* amorphous InGaZnO4 (cooled at 3 K/ps), defect-free, quenched sample 5: HSE06 ΔSCF on r2SCAN geometries (remark: such values missed their lab check; a learned potential made the glass) offset of the average oxygen 1s minus indium 3d binding-energy difference from the crystalline In2O3 value 0.16 eV, change in the average O 1s − Ga 2p binding energy difference relative to crystalline β-Ga2O3 -0.24 eV, offset of the average oxygen 1s minus zinc 2p binding-energy difference from the crystalline ZnO value -0.11 eV